compound & case & functional & C13 [GPa] & C33 [GPa] & C44 [GPa] & ν$_{VRH}$ \\
\hline
high-temperature CuCN & lattice parameters set to AgCN values & rev-vdW-DF2 & -5.46 & 144.2 & 13.76 & 0.082 \\